DFT results

MACE-MPA-0 (machine-learned potential) predicts that BaHfS3 (barium hafnium sulfide) in Pm-3m, No. 221 (remark: without LO-TO splitting) has an ω_max(Γ) of 299 cm⁻¹. GGA-PBE predicts that HfVO4 (hafnium vanadium oxide) in I4_1md, No. 109 (remark: without LO-TO splitting) has an ω_max(Γ) of 776 cm⁻¹. PET-MAD-S 1.6 (machine-learned potential) gives Sc2InN3 (scandium indium nitride) in I4/mmm, No. 139 (-0.5% (001) biaxial strain) (remark: without LO-TO splitting) an ω_max(Γ) of 577 cm⁻¹. PET-OMAD-S (machine-learned potential) gives delafossite CuO2Rh (+3.6% biaxial strain in (0001), no Poisson relaxation) (remark: without LO-TO splitting) an ω_max(Γ) of 634 cm⁻¹. rigid-ion Morse (force field) predicts that MgZn5O6 (magnesium zinc oxide) in Cm, No. 8 (remark: without LO-TO splitting) has an ω_max(Γ) of 668 cm⁻¹. GGA-PBE predicts that GeIn2O7Si in Cm, No. 8 (+1.5% (100) biaxial strain) (remark: without LO-TO splitting) has an ω_max(Γ) of 1030 cm⁻¹. r²SCAN gives the Cu-Al compound CuAl5 in P-3m1, No. 164 (uniaxial [0001] strain of -4.5%) (remark: without LO-TO splitting) an ω_max(Γ) of 367 cm⁻¹. SevenNet-l3i5 (machine-learned potential) predicts that ordered LuTa0.5Nb0.5O4 in C2, No. 5 (remark: without LO-TO splitting) has an ω_max(Γ) of 790 cm⁻¹. GGA-PBE gives the Rh-Ni-Al compound RhNiAl2 in P4/mmm, No. 123 (remark: without LO-TO splitting) an ω_max(Γ) of 345 cm⁻¹. MACE-MPA-0 (machine-learned potential) predicts that ordered KIn0.5Ga0.5Se2 in I-42m, No. 121 (remark: without LO-TO splitting) has an ω_max(Γ) of 235 cm⁻¹. SevenNet-0 (machine-learned potential) predicts that a sheet of GeO (on the lattice of NiO) (remark: without LO-TO splitting) has an ω_max(Γ) of 459 cm⁻¹. GGA-PBEsol gives CdGeO3 in R-3c, No. 167 (-2% (0001) biaxial strain) (remark: without LO-TO splitting) an ω_max(Γ) of 762 cm⁻¹. PET-OMAD-S (machine-learned potential) gives Ag3Au in Pm-3m (on the lattice of Ag3In) (remark: without LO-TO splitting) an ω_max(Γ) of 142 cm⁻¹. GGA-PBE gives CsCl-type AlRh (under an applied pressure of 6 GPa) (remark: without LO-TO splitting) an ω_max(Γ) of 296 cm⁻¹. Tersoff (force field) predicts that ordered Ge0.125Si0.875 in P-43m, No. 215 (-2.25% biaxial strain in (001), no Poisson relaxation) (remark: without LO-TO splitting) has an ω_max(Γ) of 562 cm⁻¹. PET-OMat-S (machine-learned potential) predicts that a sheet of WSeTe (+1% biaxial strain in its plane) (remark: without LO-TO splitting) has an ω_max(Γ) of 272 cm⁻¹. r²SCAN gives L12 AlFe3 (remark: without LO-TO splitting) an ω_max(Γ) of 368 cm⁻¹. GGA-PBEsol gives a nanosheet of ordered In0.5Ga0.5Se (+4.8% equibiaxial in-plane strain) (remark: without LO-TO splitting) an ω_max(Γ) of 246 cm⁻¹. PET-OMAD-S (machine-learned potential) predicts that SrCl2 (strontium chloride) in Pnnm, No. 58 (remark: without LO-TO splitting) has an ω_max(Γ) of 230 cm⁻¹. GGA-PBE gives AsNiSi in F-43m, No. 216 (remark: without LO-TO splitting) an ω_max(Γ) of 215 cm⁻¹. PET-OMat-S (machine-learned potential) gives elpasolite Cl6Cs2LaLi (under an applied pressure of 3 GPa) (remark: without LO-TO splitting) an ω_max(Γ) of 299 cm⁻¹. r²SCAN gives Ba2CsI2P in P-6m2, No. 187 (+3.38% shear, axes [0001] and [11-20]) (remark: without LO-TO splitting) an ω_max(Γ) of 224 cm⁻¹. PBE+D3(BJ) predicts that Ga4PN3 in P-43m (at 15 GPa) (remark: without LO-TO splitting) has an ω_max(Γ) of 621 cm⁻¹. GGA-PBEsol predicts that Ta3VO10 in Pm (remark: without LO-TO splitting) has an ω_max(Γ) of 985 cm⁻¹. GGA-PBEsol predicts that YSc2InN4 in I4/mmm (remark: without LO-TO splitting) has an ω_max(Γ) of 538 cm⁻¹. GGA-PBEsol gives ZrO2 in Fm-3m (on the lattice of CeO2) (remark: without LO-TO splitting) an ω_max(Γ) of 417 cm⁻¹. Experimentally, unstrained ZrO2 (monoclinic, P21/c) has a highest zone-centre phonon of 757 cm⁻¹ (highest Raman-active mode, Raman spectroscopy). PET-MAD-S 1.6+D3(BJ) (machine-learned potential) gives ordered K0.5Li0.5AuS in Amm2, No. 38 (-0.8% (001) biaxial strain) (remark: without LO-TO splitting) an ω_max(Γ) of 339 cm⁻¹. LDA predicts that SrZrN2 in R-3m (remark: without LO-TO splitting) has an ω_max(Γ) of 602 cm⁻¹. revPBE predicts that hexagonal close-packed Ti (remark: without LO-TO splitting) has an ω_max(Γ) of 172 cm⁻¹. optB88-vdW predicts that zinc-blende FeN in F-43m (+1.6% uniaxial strain along [110]) (remark: without LO-TO splitting) has an ω_max(Γ) of 638 cm⁻¹. LDA predicts that the Hf-Co compound HfCo2 in Fd-3m, No. 227 (under an applied pressure of 3 GPa) (remark: without LO-TO splitting) has an ω_max(Γ) of 349 cm⁻¹. LDA gives ordered Mg0.75Zn0.25O in Pm-3m, No. 221 (+1% (001) biaxial strain) (remark: doubtful; without LO-TO splitting) an ω_max(Γ) of 536 cm⁻¹.